First-principles data

formula; symmetry; system; functional; computed band gap of the bands used, negative for an overlap [eV]
NiHfS2 (nickel hafnium sulfide); No. 186; temperature: 600, doping: 21; r²SCAN's bands with HSE06's correction to the gap (without spin-orbit coupling); 0.73
thallium hexachlorostannate (Tl2SnCl6); No. 225; temperature: 600, doping: 21; r²SCAN's bands with HSE06's correction to the gap (without spin-orbit coupling); 3.47
copper(I) orthovanadate (Cu3VO4); No. 121; temperature: 900, doping: 19; r²SCAN's bands with HSE06's correction to the gap (without spin-orbit coupling); 1.81
Tl2TiCl6 (thallium titanium chloride); No. 225; temperature: 600, doping: 21; r²SCAN's bands with HSE06's correction to the gap (without spin-orbit coupling); 3.00